Computed values

| crystal | space group | system | theory | E_surf [J m-2] |
|---|---|---|---|---|
| YScMn2CSi2 | Cm, No. 8 | (010) surface, 9.2 Å thick | r2SCAN+rVV10 | 2.2 |